First-principles data

Mn2SnS6 (C2/m) by r2SCAN+rVV10 → C44 47.1 GPa, C55 31.0 GPa, C66 17.8 GPa, C15 13.0 GPa, C25 4.4 GPa, C35 38.0 GPa
Ba2CaPd4Ge3 (P-4m2, no. 115) by r²SCAN → germanium 4p occupation number per atom 3.2, occupied Ge 4p band centre relative to EF -2.52 eV
Pb2CdCl6 (Pnnm, no. 58) by r2SCAN+rVV10 → main component Vzz of the EFG tensor at Pb 5.51 ×10²¹ V/m², EFG asymmetry parameter η at the Pb site 0.35, main component Vzz of the EFG tensor at Cd -1.23 ×10²¹ V/m², EFG asymmetry parameter η at the Cd site 0.13
PuFeC2 (P4/nmm, no. 129) by r²SCAN → L* 77, CIELAB red-green coordinate a* 1, b* 5, chroma (C*ab) 5
Mo3Te4Se2 (P-6m2, no. 187) by r2SCAN+rVV10 → effective mass of electrons 0.69 m_0
CH3OSCl (P2_1/c, no. 14) by r2SCAN+rVV10 shifted to the HSE06 gap → long-wavelength refractive index 1.79, optical permittivity ε_opt 3.21, refractive index n (λ = 589 nm) 1.85, birefringence Δn at long wavelengths 0.273, Δn at 589 nm 0.351, Abbe number 18
CoSc6I10 (P-1, no. 2) by r2SCAN+rVV10 → magnetisation μ0M 0.021 T
Ba6PtAu5 (Cmmm, no. 65) by r²SCAN → average interband ε₂ between 800 and 2500 nm 4.2
Rb2Li2TiSe4 (P4_2/mcm, no. 132) by r2SCAN+rVV10 → modulus of the lithium nuclear quadrupole coupling e²Qq/h 0.051 MHz, position of the highest-frequency peak in the lithium NQR spectrum 0.027 MHz, main component Vzz of the EFG tensor at Ti 0.007 ×10²¹ V/m², EFG asymmetry parameter η at the Ti site 0.00, modulus of the titanium nuclear quadrupole coupling e²Qq/h 0.039 MHz, position of the highest-frequency peak in the titanium NQR spectrum 0.008 MHz
La2Ni16Al (R3m) by r²SCAN → magnetisation μ0M 0.30 T, spin polarization at the Fermi level -59 %
Rb2NaPaSe4 (P2/m, no. 10) by r2SCAN+rVV10 → mh* (3° from c*) 1.4 m_0, hole effective mass along the b axis 1.8 m_0, hole mass 3° off the a-axis 5.1 m_0
AgTeF5 (Pnma, no. 62) by r2SCAN+rVV10 → volume 14.2 Å3/atom
Eu2PtSi3 (P6/mmm, no. 191), europium-151 Mössbauer spectra by r²SCAN → mean isomer shift δ with respect to EuF3 -7.8 mm/s
La4PNTe2 (P2/m, no. 10) by r2SCAN+rVV10 → compression modulus 75 GPa
Ta6Nb (R-3, no. 148) by r²SCAN → minimum Ta–Ta interatomic distance 2.85 Å, shortest Ta–Nb distance 2.86 Å
WNi4Pt (F-43m, no. 216) by r²SCAN → imaginary part of the dielectric constant due to interband transitions at 0.5 eV 83, imaginary part of the dielectric constant due to interband transitions at 0.75 eV 93, imaginary part of the dielectric constant due to interband transitions at 1 eV 74, imaginary part of the dielectric constant due to interband transitions at 1.25 eV 63, imaginary part of the dielectric constant due to interband transitions at 1.5 eV 43, imaginary part of the dielectric constant due to interband transitions at 2 eV 38
TlMoO2(PO4) (Fddd, no. 70) by r²SCAN → effective electron mass in the a direction 2.6 m_0, electron m* (∥ c) 3.8 m_0, electron effective mass me* along the b direction 8.9 m_0
La2MgPd3P4 (P-4m2, no. 115) by r²SCAN → mean La Bader volume 21.3 Å3, mean Mg Bader volume 5.9 Å3, mean Pd Bader volume 18.4 Å3, mean P Bader volume 20.7 Å3
SnSb2Te3 (P-3m1) by r2SCAN+rVV10 → optical absorption per unit volume of a small spherical particle in water between 400 and 700 nm 8.3 μm²/μm³, optical absorption per unit volume of a small spherical particle in water between 700 and 1350 nm 2.6 μm²/μm³
TlNiUTe3 (Cmcm, no. 63) by r2SCAN+rVV10 → maximum local spin magnetic moment μ_spin within a sphere 2.16 Bohr magnetons, altermagnetic stabilisation energy, min E_other − min EAM -30 meV per magnetic atom
CeMnNi4 (F-43m, no. 216) by r²SCAN → mean Bader charge on cerium atoms 1.23 e, mean Bader charge on manganese atoms 0.54 e, mean Bader charge on nickel atoms -0.44 e
SrMg5Pd2 (Immm, no. 71) by r²SCAN → optical absorption per unit volume of a small spherical particle in water between 400 and 700 nm 33 μm²/μm³, optical absorption per unit volume of a small spherical particle in water between 700 and 1350 nm 2.4 μm²/μm³
CaPdCuSi2 (I-4m2, no. 119) by r²SCAN → wavelength of the reflectance dip 430 nm, reflectance at the dip minimum 33 %
Li3Y2US6 (C2/m) by r2SCAN shifted to the HSE06 gap → index of refraction at 589 nm along a principal axis tilted 16° from b 2.08, refractive index at 589 nm for light polarized at 16° to a 2.22, refractive index at 589 nm nearly normal to the ab plane 2.30
Rb3MnF7 (P4/mbm, no. 127) by r2SCAN+U → Weiss temperature 2.5 K
CaCo3Ga2 (P6/mmm) by r²SCAN → unscreened intraband plasma energy 3.56 eV, minimum unscreened plasma energy over polarizations 3.01 eV, lowest plasmon excitation energy 14.71 eV, localized surface plasmon resonance quality factor −ε1/ε2 at 633 nm 0.20, αs (opaque sample) 43 %, luminous transmittance of a 10 nm thick film 30 %
WCrMnAl (F-43m, no. 216) by r²SCAN → aluminum 3p occupation number per atom 2.5, occupied Al 3p band centre relative to EF -3.77 eV
In8Ga3Bi2 (C2/m, no. 12) by r²SCAN → calculated band gap with SOC 0.00 eV
Sc8CP3Te4 (R-3m, no. 166) by r²SCAN → Sc-3d N(EF) per eV per Sc atom 0.69, C-2p N(EF) per eV per C atom 0.053, P-3p N(EF) per eV per P atom 0.057, Te-5s N(EF) per eV per Te atom 0.005, Te-5p N(EF) per eV per Te atom 0.084
Sc3MgCo2 (P4/mmm, no. 123) by r²SCAN → scandium 3d occupation number per atom 2.0, occupied Sc 3d band centre relative to EF -1.59 eV, cobalt 3d occupation number per atom 7.9, occupied Co 3d band centre relative to EF -1.91 eV
NbNiGe (I4/mmm, no. 139) by r²SCAN → net magnetic moment μ 0.00 μB/atom
K2FeSnCl6 (P-1, no. 2) by HSE06 → calculated bandgap energy 3.48 eV